{"formula": "Nb2O5(100) [C2/c] on an YScO3(110) [Pnma] substrate", "xc": "r2SCAN+rVV10 with HSE06 band edges", "E_v(Nb2O5) - E_v(YScO3) [eV]": -0.847, "E_c(Nb2O5) - E_c(YScO3) [eV]": -3.04}
{"formula": "Tb2O2Te(101) [I4/mmm] covered by AlInN2(010) [Pmc2_1] [wurtzite (10-10)]", "xc": "r2SCAN+rVV10", "work of separation [J/m2]": 1.30, "closest atomic contact across the interface [Å]": 2.18, "interface dipole [eV]": 1.36}
{"formula": "Pd7Se4(110) [P2_12_12] covered by Sn(110) [I4_1/amd]", "xc": "r2SCAN+rVV10", "work of separation [J/m2]": 2.24, "closest atomic contact across the interface [Å]": 2.57, "contact potential difference Φ(Sn) − Φ(Pd7Se4) [eV]": -0.537}
{"formula": "Cu2HgSiS4(010) [Pmn2_1] covered by As(0001) [R-3m]", "xc": "r2SCAN+rVV10", "closest atomic contact across the interface [Å]": 2.44, "interface dipole [eV]": -0.320}
{"formula": "Pd(111) on NaTaO3(010) (orthorhombic perovskite structure)", "xc": "r2SCAN+rVV10", "separation between the metal and substrate slabs [Å]": 2.22}
{"formula": "Ir(111) [Fm-3m]/BaTiF6(11-20) [R-3m] Schottky contact", "xc": "r2SCAN+rVV10 with HSE06 band edges", "remark": "this method failed a lab check: a barrier's change between two metals on one substrate", "φ_Bn [eV]": 0.843, "φ_Bp [eV]": 5.80}
{"formula": "TaON(100) [P2_1/c] covered by Rh2O3(100) [Pbcn]", "xc": "r2SCAN+rVV10", "work of separation [J/m2]": 3.06, "closest atomic contact across the interface [Å]": 1.93, "interface dipole [eV]": -2.00}
{"formula": "GdScO3(100) [Pnma] covered by Cu(110) [Fm-3m]", "xc": "r2SCAN+rVV10", "closest atomic contact across the interface [Å]": 1.93, "interface dipole [eV]": 0.959}
{"formula": "MgZn4Se5", "sg": "P3m1, #156", "case": "(11-20)-oriented surface", "xc": "r²SCAN", "surface energy [J/m2]": 0.4}
{"formula": "SbTe", "sg": "P-3m1, #164", "xc": "r2SCAN+rVV10", "density ρ [g/cm3]": 6.36, "energy relative to competing phases [meV per atom]": 2, "cohesive energy [eV per atom]": 2.73, "density of states at the Fermi level [per eV per atom]": 0.02}
{"formula": "Sr3Ti2O7(001) [I4/mmm] on a Zn2SnO4(001) [Imma] [spinel (100)] substrate", "xc": "r2SCAN+rVV10 with HSE06 band edges", "E_v(Sr3Ti2O7) - E_v(Zn2SnO4) [eV]": 0.102, "E_c(Sr3Ti2O7) - E_c(Zn2SnO4) [eV]": 0.738}
{"formula": "BiGaO3(001) [Pcca] covered by Nb(100) [Im-3m]", "xc": "r2SCAN+rVV10", "closest atomic contact across the interface [Å]": 1.99, "interface dipole [eV]": -1.04}